First-principles data

compound, space group, theory, result
cubic CdZn3S4, P-43m, r²SCAN+rVV10, Wulff shape elongation 1; flatness of the Wulff polyhedron 1; Wulff area fraction of the main facet family 98 %; weighted surface energy of the Wulff shape 0.65 J m⁻²; E_form (5 nm NP) -0.799 eV per atom; sphericity of the equilibrium crystal shape 0.911
orthorhombic Yb4Ni2C5(101), Pmm2, r2SCAN, surface energy γ 1.26 J m⁻²